Computed values

Q: What does r2SCAN give for hexagonal Al6IrCo (P-6m2, hexagonal)?
A: The formation energy from the elements is -0.54 eV per atom.

Q: What does r2SCAN+D4 give for trigonal ZnTm2O2Cl4 (P-3m1, trigonal)?
A: The formation energy from the elements is -2.83 eV per atom.

Q: What does r2SCAN give for monoclinic SnInThSb (P21/m, monoclinic)?
A: The formation energy from the elements is -0.56 eV per atom.

Task: estimate the r2SCAN+rVV10 result for cubic ordered In0.875Al0.125P (F-43m, cubic).
Answer: formation energy from the elements -0.39 eV per atom

Task: estimate the r2SCAN result for Ti4Nb2GaAlH2 (C2).
Answer: formation energy from the elements -0.39 eV per atom

Q: What does r2SCAN+D4 give for CdI2-type SiS2?
A: The formation energy from the elements is -0.65 eV per atom.
Experimentally, SiS2 (Ibam) has a formation enthalpy of -250.6 kJ/mol (298 K).

Q: What does PBEsol give for Zr3Zn (Pm-3m)?
A: The formation energy from the elements is -0.16 eV per atom.

Q: What does r2SCAN+rVV10 give for Ac2BiO2 (Cmcm)?
A: The formation energy from the elements is -2.92 eV per atom.

Task: estimate the r2SCAN result for Ti3Nb2C3N2 (P-3m1).
Answer: formation energy from the elements -1.21 eV per atom

Task: estimate the r2SCAN result for trigonal Cu2BN (P-3m1, trigonal).
Answer: formation energy from the elements -0.63 eV per atom

Task: estimate the r2SCAN+U result for triclinic CuK5O4 (P-1, triclinic).
Answer: formation energy from the elements -1.21 eV per atom

Task: estimate the r2SCAN+rVV10 result for tetragonal Pb4CaTe5 (I4/mmm, tetragonal).
Answer: formation energy from the elements -0.77 eV per atom

Q: What does r2SCAN+rVV10 give for orthorhombic HfCuTlTe3 (Pnma, orthorhombic)?
A: The formation energy from the elements is -0.62 eV per atom.

Q: What does r2SCAN+rVV10 give for hexagonal Sn3Lu5O (P63/mcm, hexagonal)?
A: The formation energy from the elements is -1.35 eV per atom.

Q: What does r2SCAN+rVV10 give for CdInTeI (R3m)?
A: The formation energy from the elements is -0.43 eV per atom.

Task: estimate the PBEsol result for tetragonal PtIr2Ni2 (I4/mmm, tetragonal).
Answer: formation energy from the elements -0.03 eV per atom

Q: What does HSE06+D3 give for NOF (P212121)?
A: The formation energy from the elements is -0.41 eV per atom.

Q: What does r2SCAN+rVV10 give for spinel Rh2MgO4?
A: The formation energy from the elements is -1.54 eV per atom.

Task: estimate the r2SCAN result for MnSiN2 (P41212).
Answer: formation energy from the elements -1.00 eV per atom

Task: estimate the r2SCAN result for β-HfMo2O8 (C2/c).
Answer: formation energy from the elements -2.55 eV per atom

Task: estimate the r2SCAN+rVV10 result for rhombohedral Hf2CdSrN4 (R-3m, rhombohedral).
Answer: formation energy from the elements -1.35 eV per atom

Q: What does r2SCAN+D4 give for rhombohedral SiTe2 (R-3m, rhombohedral)?
A: The formation energy from the elements is 0.05 eV per atom.

Q: What does r2SCAN give for monoclinic Al5Zr2Si (C2/m, monoclinic)?
A: The formation energy from the elements is -0.51 eV per atom.

Q: What does r2SCAN+rVV10 give for monoclinic Cd3Cs2Te4 (P2/c, monoclinic)?
A: The formation energy from the elements is -0.87 eV per atom.